Calculated properties

Q: What does rev-vdW-DF2 give for a bilayer of GaSe-type Ga2SSe (S-Ga-Ga-Se from the bottom) on SnS2 in AbC BccB stacking (sites lettered from the bottom, anions in capitals, strained to a common lattice) (remark: not checked against measurements)?
A: The Δφ (electrostatic potential in vacuum, above minus below) is 324.8 mV, the ω_shear (rigid layers) is 16.3 cm^-1 and the LB mode frequency (rigid-layer approximation) is 30.6 cm^-1.

Q: What does HSE06-D3(BJ) on r²SCAN+rVV10 geometries give for the Ga2Te3/Ga2Te3 bilayer with α-In2Se3-type layers, octahedral sides outward and stacking sequence AcBbA BcCaB (sites lettered from the bottom, anions in capitals) (remark: not checked against measurements; a layer's own planes slip at some shifts, so it may keep its form only by symmetry)?
A: The Δφ (electrostatic potential in vacuum, above minus below) is -34.8 mV.

Q: What does rev-vdW-DF2 give for a vertically stacked bilayer of HfSSe over HfS2 (HfSSe ordered Se-Hf-S from below) in AbC CbA stacking (sites lettered from the bottom, anions in capitals, strained to a common lattice) (remark: not checked against measurements)?
A: The Δφ (electrostatic potential in vacuum, above minus below) is 45.9 mV.

Q: What does HSE06-D3(BJ) on r²SCAN+rVV10 geometries give for a parallel bilayer of GaSe-type AlS on HfS2 in AbC AbbA stacking (sites lettered from the bottom, anions in capitals, strained to a common lattice) (remark: not checked against measurements)?
A: The Δφ (electrostatic potential in vacuum, above minus below) is 34.3 mV.

Q: What does optB86b-vdW give for a bilayer of BiTeCl (Te-Bi-Cl from the bottom) in AbC AcB stacking (sites lettered from the bottom, anions in capitals) (remark: not checked against measurements)?
A: The Δφ (electrostatic potential in vacuum, above minus below) is -1964.0 mV, the ω_shear (rigid layers) is 12.6 cm^-1 and the LB mode frequency (rigid-layer approximation) is 22.9 cm^-1.

Q: What does HSE06-D3(BJ) on r²SCAN+rVV10 geometries give for an antiparallel bilayer of CdI2-type ZnBr2 on GaSe in AbbA CbA stacking (sites lettered from the bottom, anions in capitals, strained to a common lattice) (remark: not checked against measurements)?
A: The Δφ (electrostatic potential in vacuum, above minus below) is 78.6 mV.

Q: What does rev-vdW-DF2 give for a bilayer of GaSe-type GaInSe2 (Se-In-Ga-Se from the bottom) on SnSe2 in AbC CbbC stacking (sites lettered from the bottom, anions in capitals, strained to a common lattice) (remark: not checked against measurements)?
A: The Δφ (electrostatic potential in vacuum, above minus below) is 250.7 mV.

Task: estimate the optB86b-vdW result for a bilayer of GaSe-type Ga2SSe (S-Ga-Ga-Se from the bottom) in AbbA AccA stacking (sites lettered from the bottom, anions in capitals) (remark: not checked against measurements).
Answer: Δφ (electrostatic potential in vacuum, above minus below) 531.8 mV

Task: estimate the HSE06-D3(BJ) on r²SCAN+rVV10 geometries result for a bilayer of GaSe-type Ga2SeTe (Se-Ga-Ga-Te from the bottom) on SnSe2 midway between AbC AbbA and AbC BccB stacking (sites lettered from the bottom, anions in capitals, strained to a common lattice) (remark: not checked against measurements).
Answer: Δφ (electrostatic potential in vacuum, above minus below) 378.5 mV

Q: What does rev-vdW-DF2 give for ZrSe2 under SnSSe (S-Sn-Se from the bottom), AbC BaC-stacked bilayer (sites lettered from the bottom, anions in capitals, strained to a common lattice) (remark: not checked against measurements)?
A: The Δφ (electrostatic potential in vacuum, above minus below) is 173.8 mV, the ω_shear (rigid layers) is 14.0 cm^-1 and the LB mode frequency (rigid-layer approximation) is 30.5 cm^-1.

Q: What does optB86b-vdW give for bilayer WSSe with the S–S interface (Se–W–S/S–W–Se) and AbA BcB stacking (under a vertical pressure of 1 GPa, sites lettered from the bottom, anions in capitals) (remark: not checked against measurements)?
A: The Δφ (electrostatic potential in vacuum, above minus below) is -85.7 mV, the ω_shear (rigid layers) is 19.0 cm^-1, the LB mode frequency (rigid-layer approximation) is 32.7 cm^-1, the splitting between the two highest valence bands at K is 92 meV and the V_top − V_bottom (mean electrostatic potential at each layer's atoms) is -84.7 mV.

Task: estimate the r²SCAN+rVV10 result for a bilayer of GaSe-type In2SeTe (Se-In-In-Te from the bottom) in AbbA BaaB stacking (sites lettered from the bottom, anions in capitals) (remark: not checked against measurements).
Answer: Δφ (electrostatic potential in vacuum, above minus below) 504.5 mV and interlayer electron transfer (bottom to top) 2.03 ×10¹² cm⁻²